Simulation summary

Compound; System; Functional; ⁶⁹Ga quadrupole coupling constant [MHz]; Quadrupole asymmetry parameter; Spin density integrated over the atom's Voronoi cell [electrons]; Local s-channel spin population (PAW-sphere projection) [electrons]; p-projected spin magnetization within the atom's PAW sphere [electrons]; d-projected spin magnetization within the atom's PAW sphere [electrons]
GaN; defect pair of a N vacancy defect and Fe at the Ga position, charge +2, spin 2, about Cs symmetry, nucleus: Ga with 4 N at 1.93 to 1.96 Å, 3.21 Å from the atom with the most spin, mean of 2 alike; hybrid DFT (HSE06); 7.93; 0.20; 0.011; 0.003; 0.006; 0.004